DFT results

* BeZn3Te4 (space group P3m1), Al substituting for Be, 1 in 4: HSE06 (remark: doubtful) total spin magnetic moment of the cell 0.000 Bohr magnetons, largest single-site spin moment (m<sub>max</sub>) 0.000 Bohr magnetons
* LaYO2Te (space group I4mm), As substituting for Te, 1 in 5: r2SCAN+D3(BJ)-ATM total spin magnetic moment of the cell 1 Bohr magnetons, largest single-site spin moment (m<sub>max</sub>) 0.426 Bohr magnetons
* Sc<sub>5</sub>NCl<sub>8</sub> (space group C2/m), neutral point defect V<sub>Sc</sub> (12-fold site), 28-atom cell: LDA (remark: doubtful) total spin magnetic moment of the cell 0.001 Bohr magnetons, largest single-site spin moment (m<sub>max</sub>) 0.000 Bohr magnetons
* Fe<sub>3</sub>Ge (space group Fm-3m), point defect In<sub>Fe</sub> (next to 4 Fe and 4 Ge), 4.17% In: PBEsol (remark: doubtful: the k-mesh, or the interpolation on it, may be too coarse) total spin magnetic moment of the cell 42.2 Bohr magnetons